[optB88-vdW//rev-vdW-DF2] CH4(ads) → CH3(ads) + H(ads) on Ir(111) at a CH3C precoverage of 5.8 nm⁻², slab cell with a surface area of 1.03 nm² (remark: not checked against measurements): ΔE of reaction with adsorbates at infinite separation = 0.25 eV
[optB88-vdW//rev-vdW-DF2] the reaction Si2Cl6* → 2 SiCl3* on Si-terminated TaSi2(10-12) (remark: not checked against measurements): ΔE of reaction with adsorbates at infinite separation = -1.20 eV
[rev-vdW-DF2] the reaction SiOC(CH3)(CHC(CH3)(O))* → acac* + Si* on Mo(111), acac: acetylacetonate (remark: not checked against measurements): ΔE of reaction with adsorbates at infinite separation = -0.73 eV
[RPBE//rev-vdW-DF2] dissociation of adsorbed SiH2N(CH3)2 into adsorbed N(CH3)2 and adsorbed SiH2 on the Ru/Si-terminated (110) surface of CsCl-type RuSi (remark: not checked against measurements): ΔE of reaction with adsorbates at infinite separation = 1.01 eV
[r²SCAN+rVV10] amorphous SiO2 surface bearing 1.4 free OH groups per square nanometer, etch step (*O)3Si(OH) + HF(g) + H2O(g) → (*O)3SiF + H2O(g) + H2O(g) (HF replacing OH, with H2O as the proton's relay), initial coordination shell of the reacting Si: 4 O at 1.62, 1.64, 1.64 and 1.66 Å, scissile bond 1.62 Å, supercell area 1.45 nm² (remark: not checked against measurements; one patch of a glass that a learned potential made; one site of one small amorphous model; other bonds change too; the surface is metastable, as it has a lower form): E(separated products) − E(separated reactants) = -0.42 eV, reaction energy from separated reactants to adsorbed products = -1.30 eV, ΔE_des for removal of both gas-phase products = 0.88 eV
[optB88-vdW//rev-vdW-DF2] reaction SiF2I2(a) → SiF2I(a) + I(a) on RhSi(011) in the MnP structure with Si termination (axes b < a < c) (remark: not checked against measurements): ΔE of reaction with adsorbates at infinite separation = -1.48 eV
[rev-vdW-DF2//r²SCAN+rVV10] native oxide of tungsten, modeled as amorphous WO3 with 4.1 OH per nm², reaction O-H* + Ru(tmm)(CO)3 → O-Ru(CO)3(tmm·H)* (Ru(tmm)(CO)3 = tricarbonyl(trimethylenemethane)ruthenium) at a full inhibitor layer of trimethoxy(propyl)silane (bound by Si(nPr)(OMe)3 + H* → SiC5H13O2* + CH4O; 2.0 per nm²), less one molecule per cell,, in-plane cell area 1.46 nm² (remark: not checked against measurements; one patch of a glass that a learned potential made): E(adsorbed products) − E(separated reactants) = -0.35 eV
[rev-vdW-DF2 on r²SCAN+rVV10 geometries] silicon-rich hydrogenated amorphous silicon nitride (SiN:H) with 13% H (modelled as Si52N56H16), reaction Si-N + H2 → Si-H + H-N of one molecule with one Si-N bond, at one 1.75 Å bond picked as typical, with the attacked Si bonded to 4 N, and the leaving N to 3 Si at angles of 125° and 127° to the bond (remark: the same calculation in r2SCAN+rVV10 missed its lab check on reaction energies; the glass is a bond-switching model): E(product) − E(empty glass) − E(free molecule) = 1.08 eV
[HSE06-D3(BJ)//r²SCAN+rVV10 with a ωB97M-V cluster correction] otherwise H-covered Si(110), reaction SnCl4(g) → SnCl3* + Cl* (dissociative adsorption) at two bonded surface atoms (bare Si and bare Si), 1.25 nm² cell (remark: not checked against measurements): reaction energy from separated reactants to product = -3.31 eV
[r²SCAN+rVV10] clean Cu(111) surface, reaction HfCpCl3 → HfCl3* + C5H5* (HfCpCl3 = trichloro(cyclopentadienyl)hafnium) at a full inhibitor layer of acetylacetone (enol) (bound by Hacac → C5H7O2* + ½ H2; 2.7 per nm²), in-plane cell area 1.48 nm² (remark: not checked against measurements; includes a rearrangement of the surface; the inhibitors move aside, over an unknown barrier): E(adsorbed products) − E(separated reactants) = -1.51 eV
[optB88-vdW//rev-vdW-DF2] fragmentation of adsorbed Al(CH3)3 into Al(CH3)2 and CH3 adspecies on Al-terminated Al3Ta(110) (remark: this method puts whole depositions too far uphill): ΔE of reaction with adsorbates at infinite separation = 0.12 eV
[RPBE//rev-vdW-DF2] reaction SiOC(CH3)(CHC(CH3)(O))* → acac* + Si* on Ni/Si-terminated NiSi(010) (axes b < a < c), acac: acetylacetonate (remark: not checked against measurements): ΔE of reaction with adsorbates at infinite separation = -0.30 eV
[HSE06-D3(BJ)//r²SCAN+rVV10] a-HfO2 surface, no adsorbates, ligand transfer O* + SiF4 → O-SiF3* + F*, which hands F to a top Hf atom (originally bonded to 5 O), 1.19 nm² slab cell (remark: not checked against measurements; one patch of a glass that a learned potential made): reaction energy relative to the separated reactants = -2.57 eV, ΔE_rxn (separated reactants → product, most favourable site found) = -2.97 eV
[HSE06-D3(BJ)//r²SCAN+rVV10] hydroxylated bixbyite In2O3(111) (3.4 bridging OH nm⁻²), reaction O-H* + O-ZnEt* → (O)2Zn* + C2H6 (later ligand exchange; following O-H* + ZnEt2 → O-ZnEt* + C2H6; the grafted Zn is bonded to one O and one OH of the surface), in-plane supercell area 1.78 nm² (remark: not checked against measurements): reaction energy including product desorption, at the best site found = 1.27 eV
[optB88-vdW//rev-vdW-DF2] reaction CH3C* → CH3* + C* on N-terminated ε-TaN(10-11) (remark: not checked against measurements): ΔE of reaction with adsorbates at infinite separation = 0.56 eV
[rev-vdW-DF2//r²SCAN+rVV10] bare C54-TiSi2(001), reaction Hf(NMe2)4 → C8H23HfN4* + H* (by C-H scission; Hf(NMe2)4 = tetrakis(dimethylamido)hafnium) at a full inhibitor layer of 3-hexyne (bound by hexyne → C6H9* + H*; 2.6 per nm²), less one molecule per cell,, 1.57 nm² cell (remark: not checked against measurements; the slab has a lower form): E(adsorbed products) − E(separated reactants) = -1.49 eV